We ran r2SCAN meta-GGA on a Zn$_\text{Si}$ center in 3C-silicon carbide in F$\bar{4}$3m (net spin 2 μB at charge 0 and 1 μB at charge -1) (remark: the carrier changes its orbital on the way; from an extrapolated curve; such barriers missed their lab check, and real ones can be far lower) and found that its classical electron-capture energy barrier from the crossing of the configuration-coordinate curves, initial charge 0 is 1.57 eV, its E$_b$ (Marcus), electron capture, q = 0 is 1.06 eV, its hole capture barrier E$_b$ (classical, CCD, initial charge state q = -1) is 0.23 eV and its Marcus-theory energy barrier to hole capture, initial charge -1 is 0.14 eV.
When an Ir$_\text{Ti}$ center in rutile titanium dioxide in P4$_2$/mnm (net spin 1 μB at charge 0 and 0 μB at charge -1) is calculated with r2SCAN meta-GGA (remark: depends on the cell's size; the host also self-traps holes; such barriers missed their lab check, and real ones can be far lower), the hole capture barrier E$_b$ (classical, CCD, initial charge state q = -1) is 0.24 eV and the Marcus-theory energy barrier to hole capture, initial charge -1 is 0.23 eV.